Calculated properties

With DFT-r2SCAN, we obtain for Ir2Si [P4/nmm] a heat of formation of -0.27 eV per atom.

With r2SCAN+rVV10, we obtain for trigonal Hf20TlC16Sb8 [P-3m1] a heat of formation of -0.92 eV per atom.

Calculations on monoclinic K2Na7Ti3AlAs8 [C2] with DFT-PBEsol yield a heat of formation of -0.53 eV per atom.

With DFT-r2SCAN, we obtain for Nb3Ge2 [P4/mbm] a heat of formation of -0.49 eV per atom.